Computed values

Task: estimate the r2SCAN result for arsenic on the zirconium site in zirconium silicate (I4_1/amd).
Answer: QTAIM charge of the As atom with the defect in the +1 charge state 2.76 e and QTAIM charge of the As atom with the defect in the -1 charge state 1.89 e